MnFe2TcO6 (Pc) | r²SCAN+U | heat of formation: -1.77 eV/atom